compound & symmetry & system & theory & remark & surface energy [J/m²] \\
\hline
Ni3Sn2Bi2 & C2/m & (110) surface, 3.9 Å film & LDA & doubtful: it includes the strain energy of another functional's geometry & 1.1 \\
AlCd & R-3m, #166 & (10-10)-oriented surface, 4.3 Å thick film & PET-MAD-S 1.6 (machine-learned potential) & - & 0.7 \\